Compound, Space group, Theory, Result
monoclinic Ba2Fe2P2N, C2/m, r²SCAN, maximum sphere-projected spin moment 2.67 μB
coffinite (USiO4), -, r2SCAN+U, electron effective mass 11.00 m0
orthorhombic Sr3Pt2Au2Ge4, Immm, r²SCAN, mean Sr Bader volume 18.9 Å^3; mean Pt Bader volume 23.6 Å^3; mean Au Bader volume 30.5 Å^3; mean Ge Bader volume 21.4 Å^3
cubic perovskite AgMgF3, Pm-3m, HSE06, calculated direct band gap 4.93 eV; calculated band gap with SOC 4.06 eV; calculated direct band gap with SOC 4.69 eV
tetragonal La2MnPt4Sb3, P-4m2, r²SCAN, ρλ along the worst axis 37.3 ×10⁻¹⁶ Ω m²
cubic Tm2Mn2O7, Fd-3m, r2SCAN+U shifted to the HSE06 gap, α_dir(589 nm) 0.00 per μm; ideal solar cell efficiency for a 0.5 μm thick absorber with direct absorption only 7.0 %
monoclinic Sr5Ni2, C2/c, r²SCAN, atomic volume 35.8 Å^3/atom
monoclinic Cr5S8, C2/m, r²SCAN, mean Bader effective charge QB of Cr 1.40 e; mean Bader effective charge QB of S -0.87 e
tetragonal TaV2Ru3, P4/mmm, r²SCAN, heat of formation -0.34 eV per atom
rhombohedral CaScMg2Au4, R-3m, r²SCAN, shear modulus 25.0 GPa; modulus of elasticity 67.5 GPa; lateral contraction ratio ν 0.35; density ρ 9.78 g/cm^3; bulk modulus −V(∂P/∂V) 72.8 GPa; universal anisotropy 0.64
triclinic ScPSe2S2, P-1, HSE06, calculated direct band gap 2.36 eV; calculated band gap with SOC 2.24 eV
rhombohedral SrAg2HgBr6, R3, r2SCAN+rVV10, energy separation ΔE to the next valence band 0.00 eV
tetragonal Ru5AlSi4, P4/mmm, r²SCAN, shear modulus 108 GPa; modulus of elasticity 286 GPa; lateral contraction ratio ν 0.32; density ρ 8.57 g/cm^3; bulk modulus −V(∂P/∂V) 266 GPa; universal anisotropy 1.3
trigonal NaLiSiF6, P312, r2SCAN+SOC, valence-band spin splitting Δv 0.00 meV; energy separation of the spin-split conduction bands 0.00 meV
orthorhombic Ca3Au7Sn4, Imm2, r²SCAN, DOS at the Fermi level (SOC included) 0.36 per eV per atom
monoclinic RbSb2F7, P2_1/c, r2SCAN+rVV10, Sb–F nearest-neighbor distance 1.95 Å; Rb–F nearest-neighbor distance 2.80 Å